GeBi2S4 [R-3m], 2D form, 2 layers thick / optB86b-vdW (remark: doubtful) / harmonic mean of the directional hole effective masses: 1.281 mₑ